crystal; space group; functional; result; measured
triclinic FrAm(SeO4)2; P-1; r2SCAN shifted to the HSE06 gap; "long-wavelength refractive index 1.61; high-frequency dielectric constant 2.60; real part of the complex refractive index at 589 nm 1.63; static electronic birefringence 0.022; optical birefringence at 589 nm 0.021; Vd 52"; -
trigonal potassium scandium plutonium oxide K3ScPu2O9; P-3m1; r2SCAN shifted to the HSE06 gap; "long-wavelength refractive index 2.22; high-frequency dielectric constant 4.93; real part of the complex refractive index at 589 nm 2.37; static electronic birefringence 0.053; optical birefringence at 589 nm 0.084; optical absorption edge at 1 μm⁻¹ (direct transitions only) 2.44 eV"; -
cubic K3Bi; -; r2SCAN+rVV10 shifted to the HSE06 gap; "long-wavelength refractive index 2.79; high-frequency dielectric constant 7.79; real part of the complex refractive index at 589 nm 3.45; optical absorption edge at 1 μm⁻¹ (direct transitions only) 0.82 eV; theoretical absorption edge offset above Eg 0.04 eV; optical absorption edge at 10 μm⁻¹ (direct transitions only) 1.91 eV"; -
adolfpateraite (KUO2(SO4)(OH)·H2O); -; r2SCAN shifted to the HSE06 gap; "long-wavelength refractive index 1.68; high-frequency dielectric constant 2.82; real part of the complex refractive index at 589 nm 1.70; static electronic birefringence 0.119; optical birefringence at 589 nm 0.117; Vd 39"; -
rhombohedral lanthanum dysprosium oxide La3DyO6; R-3; r2SCAN shifted to the HSE06 gap; "long-wavelength refractive index 1.93; high-frequency dielectric constant 3.74; real part of the complex refractive index at 589 nm 1.97; static electronic birefringence 0.009; optical birefringence at 589 nm 0.010; Vd 39"; -
orthorhombic barium yttrium chromium oxide BaYCrO4; Pnma; r2SCAN+U shifted to the HSE06 gap; "long-wavelength refractive index 2.05; high-frequency dielectric constant 4.21; real part of the complex refractive index at 589 nm 2.10; static electronic birefringence 0.024; optical birefringence at 589 nm 0.030; Vd 28"; -
tetragonal Tl2ZnGeTe4; I-42m; r2SCAN shifted to the HSE06 gap with spin–orbit coupling; "long-wavelength refractive index 3.65; high-frequency dielectric constant 13.3; real part of the complex refractive index at 589 nm 3.95; static electronic birefringence 0.172; optical birefringence at 589 nm 0.808; optical absorption edge at 1 μm⁻¹ (direct transitions only) 0.98 eV"; -
cubic ZnGeF6; Fm-3m; r2SCAN shifted to the HSE06 gap; "long-wavelength refractive index 1.40; high-frequency dielectric constant 1.97; real part of the complex refractive index at 589 nm 1.41; Vd 93; optical absorption edge at 1 μm⁻¹ (direct transitions only) 7.71 eV; theoretical absorption edge offset above Eg 0.77 eV"; -
trigonal K3CmSb2O6; P-3m1; r2SCAN shifted to the HSE06 gap; "long-wavelength refractive index 1.87; high-frequency dielectric constant 3.51; real part of the complex refractive index at 589 nm 1.93; static electronic birefringence 0.067; optical birefringence at 589 nm 0.083; Vd 21"; -
triclinic magnesium zinc manganese oxide MgZn2Mn3O8; P1; r2SCAN+U shifted to the HSE06 gap; "long-wavelength refractive index 2.20; high-frequency dielectric constant 4.83; real part of the complex refractive index at 589 nm 2.32; static electronic birefringence 0.162; optical birefringence at 589 nm 0.180; optical absorption edge at 1 μm⁻¹ (direct transitions only) 2.58 eV"; -
triclinic BaAu2Te2S6; P-1; r2SCAN+rVV10 shifted to the HSE06 gap; "long-wavelength refractive index 2.60; high-frequency dielectric constant 6.78; real part of the complex refractive index at 589 nm 2.93; static electronic birefringence 0.292; optical birefringence at 589 nm 0.528; optical absorption edge at 1 μm⁻¹ (direct transitions only) 2.73 eV"; -
K3Zn2SnF9; P-3m1; r2SCAN shifted to the HSE06 gap; "long-wavelength refractive index 1.59; high-frequency dielectric constant 2.53; real part of the complex refractive index at 589 nm 1.62; static electronic birefringence 0.001; optical birefringence at 589 nm 0.007; Vd 26"; -
tetragonal AlAsO4; I-4; r2SCAN shifted to the HSE06 gap; "long-wavelength refractive index 1.51; high-frequency dielectric constant 2.29; real part of the complex refractive index at 589 nm 1.53; static electronic birefringence 0.013; optical birefringence at 589 nm 0.013; Vd 64"; AlAsO4 (trigonal, P3121): refractive index = 1.596 (at 589.6 nm)
Br2F5; P-1; r2SCAN+rVV10 shifted to the HSE06 gap; "long-wavelength refractive index 1.97; high-frequency dielectric constant 3.88; real part of the complex refractive index at 589 nm 2.26; static electronic birefringence 0.672; optical birefringence at 589 nm 1.235; optical absorption edge at 1 μm⁻¹ (direct transitions only) 2.49 eV"; -
trigonal cesium mercury cadmium fluoride Cs3HgCd2F9; P-3m1; r2SCAN shifted to the HSE06 gap; "long-wavelength refractive index 1.60; high-frequency dielectric constant 2.56; real part of the complex refractive index at 589 nm 1.62; static electronic birefringence 0.000; optical birefringence at 589 nm 0.000; Vd 54"; -
Gd2Mo3O12; Pba2; r2SCAN shifted to the HSE06 gap; "long-wavelength refractive index 1.92; high-frequency dielectric constant 3.70; real part of the complex refractive index at 589 nm 1.97; static electronic birefringence 0.034; optical birefringence at 589 nm 0.038; Vd 29"; refractive index = 1.8915 (orthorhombic, single crystal, at 632.8 nm, greatest principal value)
rhombohedral NaCmSe2; R-3m; r2SCAN+rVV10 shifted to the HSE06 gap; "long-wavelength refractive index 2.46; high-frequency dielectric constant 6.04; real part of the complex refractive index at 589 nm 2.66; static electronic birefringence 0.180; optical birefringence at 589 nm 0.274; optical absorption edge at 1 μm⁻¹ (direct transitions only) 2.68 eV"; -
SrCCl; C2/m; r2SCAN shifted to the HSE06 gap; "long-wavelength refractive index 1.76; high-frequency dielectric constant 3.11; real part of the complex refractive index at 589 nm 1.79; static electronic birefringence 0.126; optical birefringence at 589 nm 0.140; Vd 37"; -
monoclinic Li2(SH)(SeH); Pm; r2SCAN shifted to the HSE06 gap; "long-wavelength refractive index 1.80; high-frequency dielectric constant 3.24; real part of the complex refractive index at 589 nm 1.84; static electronic birefringence 0.073; optical birefringence at 589 nm 0.074; Vd 29"; -
orthorhombic RbVOF3; Pbam; r2SCAN+U shifted to the HSE06 gap; "long-wavelength refractive index 1.57; high-frequency dielectric constant 2.46; real part of the complex refractive index at 589 nm 1.59; static electronic birefringence 0.229; optical birefringence at 589 nm 0.244; Vd 50"; -
orthorhombic thallium praseodymium molybdenum oxide TlPrMo2O8; Pbcn; r2SCAN shifted to the HSE06 gap; "long-wavelength refractive index 2.05; high-frequency dielectric constant 4.18; real part of the complex refractive index at 589 nm 2.11; static electronic birefringence 0.038; optical birefringence at 589 nm 0.043; Vd 24"; -
orthorhombic rubidium lanthanum beryllium selenide RbLaBeSe3; Cmcm; r2SCAN+rVV10 shifted to the HSE06 gap; "long-wavelength refractive index 2.23; high-frequency dielectric constant 4.95; real part of the complex refractive index at 589 nm 2.35; static electronic birefringence 0.142; optical birefringence at 589 nm 0.177; Vd 13"; -
RbTlF4; Pbcm; r2SCAN shifted to the HSE06 gap; "long-wavelength refractive index 1.54; high-frequency dielectric constant 2.37; real part of the complex refractive index at 589 nm 1.56; static electronic birefringence 0.050; optical birefringence at 589 nm 0.053; Vd 43"; -
triclinic Na2PbP2O7; P-1; r2SCAN shifted to the HSE06 gap with spin–orbit coupling; "long-wavelength refractive index 1.67; high-frequency dielectric constant 2.79; real part of the complex refractive index at 589 nm 1.70; static electronic birefringence 0.021; optical birefringence at 589 nm 0.025; Vd 34"; -